Calculated properties

r2SCAN run on monoclinic Ga4NP2As in Cm, monoclinic, under biaxial strain of +2.4% in the (001) plane, other dimensions fixed finished: lowest Γ-point phonon frequency excluding acoustic modes (imaginary reported as negative) = 73.90 cm-1
PBEsol run on tetragonal CuPdScGe2 in I-4m2, tetragonal finished: average volume per atom = 16.1 A^3/atom
PET-OMAD-S (machine-learned potential) run on Y2Ir2In in Immm, +3% biaxial strain in the (100) plane finished: strain-induced change in total energy = 15.43 meV per atom, mean biaxial stress (tension positive) = 3.776 GPa
PBEsol run on monoclinic GeNbSi2C3Sn in Cm, monoclinic finished: lowest Γ-point phonon frequency excluding acoustic modes (imaginary reported as negative) = 117.7 cm-1
r2SCAN+SOC run on tetragonal Zr2N in I41/amd, tetragonal, +1.5% (001) biaxial strain finished: D(E) averaged from about 0.2 eV below to about 0.2 eV above EF = 0.442 states/eV per atom, strain-induced change in total energy = 8.183 meV per atom, mean biaxial stress (tension positive) = 5.062 GPa
HSE06 run on orthorhombic TiSi3C4 in Amm2, orthorhombic, +2.25% strain along [010], no Poisson relaxation finished: theoretical direct band gap = 2.442 eV
PET-MAD-S 1.6 (machine-learned potential) run on tetragonal Au2Mg2Ca in I4/mmm, tetragonal finished: elastic constant C44 = 16.39 GPa, νH = 0.369, vL (polycrystal) = 3.450 km/s, polycrystalline shear wave velocity = 1.574 km/s, ΘD (elastic) = 187.5 K
CHGNet 0.3.0 (machine-learned potential) run on orthorhombic Cd3S2Se in Immm, orthorhombic, 0.5 GPa finished: average volume per atom = 21.7 A^3/atom
PET-MAD-S 1.6 (machine-learned potential) run on trigonal BiHgCsF6 in P312, trigonal finished: average volume per atom = 23.4 A^3/atom
HISS run on GaSeS in Pmna finished: theoretical electronic band gap = 2.63 eV
MACE-MPA-0 (machine-learned potential) run on tetragonal Ti3HfP2 in I4mm, tetragonal finished: elastic constant C44 = 88.44 GPa, νH = 0.264, vL (polycrystal) = 6.117 km/s, polycrystalline shear wave velocity = 3.466 km/s, ΘD (elastic) = 462.3 K
DD-RSH-CAM run on orthorhombic MgCN2 in Pnma, orthorhombic finished: theoretical electronic band gap = 7.20 eV
GAM run on tetragonal TlLi2SbO4 in I-42m, tetragonal finished: K0 = 45 GPa
HSE06 run on trigonal Be2Cd6Se5Te3 in P3m1, trigonal finished: average volume per atom = 28.1 A^3/atom
r2SCAN run on monoclinic Bi2Ga2Fr2O in C2/m, monoclinic (remark: doubtful: the gap is so narrow that the bands may be inverted) finished: directionally averaged hole effective mass (harmonic mean) = 0.941 m0
PBEsol run on tetragonal CuTaGeSi in P4/nmm, tetragonal finished: intrinsic resistivity at 300 K = 46.6 μΩ cm
HSE06 run on tetragonal Pt2CaBP in I4mm, tetragonal, keeping the CaCo2BP lattice finished: theoretical electronic band gap = 0.00 eV
EAM (force field) run on D019 Co3W in P63/mmc, hexagonal, +1.5% (10-10) biaxial strain (remark: without LO-TO splitting) finished: maximum zone-center phonon frequency (no LO-TO splitting) = 315 cm-1
PET-OMAD-S (machine-learned potential) run on monoclinic ZnAg2SiSTe3 in Cm, monoclinic (remark: without LO-TO splitting) finished: maximum zone-center phonon frequency (no LO-TO splitting) = 434 cm-1
r2SCAN run on rhombohedral AlInS3 in R3c, rhombohedral finished: directionally averaged hole effective mass (harmonic mean) = 0.692 m0, Voigt–Reuss–Hill shear modulus = 41.19 GPa, VRH Young's modulus = 107.4 GPa, elastic constant C11 = 161.0 GPa, elastic constant C12 = 74.86 GPa
BEEF-vdW run on monoclinic ZnAg2Ca2Sr in C2/m, monoclinic finished: D(E) averaged from about 0.4 eV below to about 0.4 eV above EF = 0.740 states/eV per atom
DD-r2SCANH run on trigonal SnCdTeO6 in P312, trigonal finished: theoretical electronic band gap = 4.43 eV
optPBE-vdW run on trigonal Ga2V3HfN2 in P3m1, trigonal finished: D(E) averaged from about 0.2 eV below to about 0.2 eV above EF = 0.727 states/eV per atom
LDA run on ZrTiAu in I4mm finished: elastic constant C13 = 137.2 GPa, elastic constant C33 = 192.7 GPa, elastic constant C44 = 81.64 GPa, νH = 0.340, vL (polycrystal) = 4.686 km/s, polycrystalline shear wave velocity = 2.306 km/s